Calculated properties

r2SCAN+rVV10 gives an unsupported (001) nanosheet comprising 6 cationic layers of m-HfO₂ (P21/c) (2×1 cell, bare faces, 1 magnesium in place of hafnium and 1 oxygen vacancy per 53 Å² cell, dopants in the middle layers) (remark: not checked against measurements) a Mg substitution energy, rocksalt MgO consumed and monoclinic HfO₂ produced of 2.175 eV per Mg and an abs. change in face-to-face E_vac offset (doped vs. undoped) of 0.62 eV. one-shot HSE06 on r2SCAN+rVV10 orbitals and geometries gives free-standing TiO₂ in the rutile structure (P42/mnm, (110) slab, thickness = 6 cation layers) (2x1 cell, bare film, Mg-doped at 1 Ti sites with 1 O vacancy, cell area 38 Å², dopants in the 2nd cation layer) (remark: not checked against measurements) a solution energy (taking up rock-salt MgO and giving off rutile TiO2) of 1.458 eV per Mg. LDA on r2SCAN+rVV10 geometries predicts that a free-standing (101) film of 6 cation layers cut from tetragonal (P42/nmc) Hf0.5Zr0.5O2 (indexed on a 3.6 × 3.6 × 5.2 Å cell, Hf and Zr in alternate planes, bare, doped with 1 Mg for Hf and 1 O vacancy per 45 Å² cell, dopants in the middle layers) (remark: not checked against measurements; includes the doped film's leaving its phase) has a Mg substitution energy, rocksalt MgO consumed and monoclinic HfO₂ produced of 0.611 eV per Mg and an abs. change in face-to-face E_vac offset (doped vs. undoped) of 0.08 eV. PBEsol on r2SCAN+rVV10 geometries gives an unsupported (1̄11) nanosheet comprising 6 cationic layers of m-ZrO₂ (P21/c) (magnesium doping in the innermost layers, 1 Mg in place of Zr plus 1 O vacancy per 44 Å², bare surfaces) (remark: not checked against measurements) a Mg substitution energy, rocksalt MgO consumed and monoclinic ZrO₂ produced of 1.879 eV per Mg and an abs. change in face-to-face E_vac offset (doped vs. undoped) of 0.13 eV.